Within r2SCAN meta-GGA, Ga4NbO8 in C2/m is found to have a bulk elastic modulus of 165 GPa.
ScIr$_{2}$Si$_{2}$ in No. 139 was studied in r2SCAN meta-GGA, where its magnetic moment per atom equals 0.00 μ_B/atom.
Within r2SCAN meta-GGA, DyAuGe in P63mc (remark: 4f moments left out) is found to have a magnetic moment per atom of 0.00 μ_B/atom.
Sr$_{2}$TeF$_{2}$ in No. 164 was studied in r2SCAN meta-GGA, where its magnetic moment per atom equals 0.00 μ_B/atom.
Within r2SCAN+U, Na$_{2}$VO$_{3}$ in No. 62 is found to have a volumetric mass density of 3.30 g/cm^3 and a formation energy with respect to competing phases of 31 meV per atom.
Mn$_{2}$SbO$_{2}$(AsO$_{4}$) in No. 62 was studied in HSE06 hybrid DFT, where its maximum magnetic moment on an individual atom equals 4.11 μ_B, its μ_0M_s equals 0.00 T and its E(lowest non-FM order) − E(FM) equals -11 meV per magnetic atom.
Within r2SCAN meta-GGA, Ra$_{3}$SrN$_{2}$F$_{2}$ in No. 8 is found to have a formation energy from the elements of -1.83 eV per atom.
In3GaSb4 in P-43m was studied in r2SCAN+rVV10, where its magnetic moment per atom equals 0.00 μ_B/atom.
the ZrTi$_{2}$Al$_{5}$(114) surface in No. 139 was studied in r2SCAN meta-GGA, where its work function Φ equals 4.35 eV.
Within r2SCAN meta-GGA, the NaFe$_{2}$GeN(110) surface in No. 63 is found to have a work function Φ of 3.14 eV.
La3GdO in Pm-3m was studied in r2SCAN meta-GGA, where its elastic shear modulus equals 27 GPa and its Young's modulus E equals 68 GPa.
Within HSE06 hybrid DFT, NaCuSe$_{2}$ in No. 66 is found to have a theoretical band-gap energy of 0.00 eV.
Within r2SCAN+U, Fe2TiO5 in Cmcm is found to have a formation energy from the elements of -2.27 eV per atom. When it is measured, the formation enthalpy is -1753.5 kJ/mol (pseudobrookite, 298 K).
Within r2SCAN meta-GGA, the VMn$_{2}$B$_{4}$(015) surface in No. 71 is found to have an E$_{surf}$ of 2.83 J/m2.
LaAu$_{2}$ in No. 191 was studied in r2SCAN meta-GGA, where its magnetic moment per atom equals 0.00 μ_B/atom.
Within r2SCAN with spin-orbit coupling in second variation, Cu2MnI4 in I-42m is found to have a μ$_{orb}$ of the most magnetic atom (r2SCAN) of 0.024 μ_B.